Au8In2Ge (space group Immm) by r2SCAN meta-GGA → reflectance (450 nm) 63 %, reflectance (550 nm) 70 %, reflectance (633 nm) 73 %, reflectance (650 nm) 73 %
Ta4GeC2As (space group P-6m2) by r2SCAN meta-GGA → reflectance (450 nm) 49 %, reflectance (550 nm) 52 %, reflectance (633 nm) 60 %, reflectance (650 nm) 60 %
HfPd8Al2 (space group Immm) by r2SCAN meta-GGA → reflectance (450 nm) 55 %, reflectance (550 nm) 52 %, reflectance (633 nm) 57 %, reflectance (650 nm) 57 %
Y5As4S (space group Immm) by r2SCAN meta-GGA → reflectance (450 nm) 34 %, reflectance (550 nm) 33 %, reflectance (633 nm) 31 %, reflectance (650 nm) 31 %
ScSnO2 (space group R-3m) by r2SCAN meta-GGA → reflectance (450 nm) 59 %, reflectance (550 nm) 68 %, reflectance (633 nm) 69 %, reflectance (650 nm) 69 %
Sn3Bi (space group Immm) by r2SCAN+rVV10 → reflectance (450 nm) 87 %, reflectance (550 nm) 82 %, reflectance (633 nm) 85 %, reflectance (650 nm) 85 %
Mg2IrIn (space group P4/mmm) by r2SCAN meta-GGA → reflectance (450 nm) 57 %, reflectance (550 nm) 66 %, reflectance (633 nm) 68 %, reflectance (650 nm) 68 %
Ca2Ir3AuGe4 (space group P-4m2) by r2SCAN meta-GGA → reflectance (450 nm) 46 %, reflectance (550 nm) 54 %, reflectance (633 nm) 68 %, reflectance (650 nm) 70 %
LaMnAgGe2 (space group I-4m2) by r2SCAN meta-GGA → reflectance (450 nm) 49 %, reflectance (550 nm) 48 %, reflectance (633 nm) 46 %, reflectance (650 nm) 46 %
W3Rh5 (space group Amm2) by r2SCAN meta-GGA → reflectance (450 nm) 63 %, reflectance (550 nm) 61 %, reflectance (633 nm) 62 %, reflectance (650 nm) 62 %
BaIn6Ge2 (space group P4/mmm) by r2SCAN meta-GGA → reflectance (450 nm) 73 %, reflectance (550 nm) 73 %, reflectance (633 nm) 74 %, reflectance (650 nm) 75 %
Ca3Pd4Sn4 (space group I-43m) by r2SCAN meta-GGA → reflectance (450 nm) 49 %, reflectance (550 nm) 47 %, reflectance (633 nm) 56 %, reflectance (650 nm) 56 %
Sr2ZnIn2 (space group Amm2) by r2SCAN meta-GGA → reflectance (450 nm) 47 %, reflectance (550 nm) 48 %, reflectance (633 nm) 59 %, reflectance (650 nm) 60 %
Pt2CuGe (space group Cmcm) by r2SCAN meta-GGA → reflectance (450 nm) 51 %, reflectance (550 nm) 58 %, reflectance (633 nm) 60 %, reflectance (650 nm) 60 %
Li2AuSn (space group F-43m) by r2SCAN meta-GGA → reflectance (450 nm) 29 %, reflectance (550 nm) 24 %, reflectance (633 nm) 78 %, reflectance (650 nm) 81 %
Sc4AuGa3 (space group P4/mmm) by r2SCAN meta-GGA → reflectance (450 nm) 52 %, reflectance (550 nm) 56 %, reflectance (633 nm) 57 %, reflectance (650 nm) 58 %
NbNi2TeSe2 (space group P2_1/m) by r2SCAN+rVV10 → reflectance (450 nm) 41 %, reflectance (550 nm) 42 %, reflectance (633 nm) 39 %, reflectance (650 nm) 39 %
BaIr2Al3 (space group Cmcm) by r2SCAN meta-GGA → reflectance (450 nm) 44 %, reflectance (550 nm) 44 %, reflectance (633 nm) 51 %, reflectance (650 nm) 52 %
A15 Ta3Sb by r2SCAN meta-GGA → reflectance (450 nm) 56 %, reflectance (550 nm) 51 %, reflectance (633 nm) 55 %, reflectance (650 nm) 56 %
Cr3AlB4 (space group Pmmm) by r2SCAN meta-GGA → reflectance (450 nm) 44 %, reflectance (550 nm) 50 %, reflectance (633 nm) 50 %, reflectance (650 nm) 50 %
Pt5Cu2Ge (space group Pbam) by r2SCAN meta-GGA → reflectance (450 nm) 54 %, reflectance (550 nm) 60 %, reflectance (633 nm) 64 %, reflectance (650 nm) 64 %
Y6Ge2TeS3 (space group C2/m) by r2SCAN meta-GGA → reflectance (450 nm) 32 %, reflectance (550 nm) 31 %, reflectance (633 nm) 34 %, reflectance (650 nm) 34 %
DyIrIn (space group P-62m) by r2SCAN meta-GGA → reflectance (450 nm) 50 %, reflectance (550 nm) 45 %, reflectance (633 nm) 50 %, reflectance (650 nm) 53 %
PdTe2Se2 (space group C2/m) by r2SCAN+rVV10 → reflectance (450 nm) 46 %, reflectance (550 nm) 50 %, reflectance (633 nm) 57 %, reflectance (650 nm) 57 %
Re3As7 (space group Im-3m) by r2SCAN meta-GGA → reflectance (450 nm) 55 %, reflectance (550 nm) 51 %, reflectance (633 nm) 51 %, reflectance (650 nm) 51 %
YRh4Ga6 (space group P-6m2) by r2SCAN meta-GGA → reflectance (450 nm) 56 %, reflectance (550 nm) 54 %, reflectance (633 nm) 60 %, reflectance (650 nm) 60 %
Ta2Ru5Si (space group Pbam) by r2SCAN meta-GGA → reflectance (450 nm) 57 %, reflectance (550 nm) 52 %, reflectance (633 nm) 50 %, reflectance (650 nm) 50 %
HfGe (space group Cmcm) by r2SCAN meta-GGA → reflectance (450 nm) 46 %, reflectance (550 nm) 51 %, reflectance (633 nm) 51 %, reflectance (650 nm) 51 %
Mg2Ir5B2As (space group P4/mbm) by r2SCAN meta-GGA → reflectance (450 nm) 50 %, reflectance (550 nm) 47 %, reflectance (633 nm) 47 %, reflectance (650 nm) 47 %
LaNbRu (space group P4/nmm) by r2SCAN meta-GGA → reflectance (450 nm) 52 %, reflectance (550 nm) 54 %, reflectance (633 nm) 55 %, reflectance (650 nm) 55 %
Ca3In5Br12 (space group P-62m) by r2SCAN+rVV10 → reflectance (450 nm) 17 %, reflectance (550 nm) 15 %, reflectance (633 nm) 14 %, reflectance (650 nm) 13 %
LiMg2Ga (space group Fm-3m) by r2SCAN meta-GGA → reflectance (450 nm) 79 %, reflectance (550 nm) 76 %, reflectance (633 nm) 69 %, reflectance (650 nm) 68 %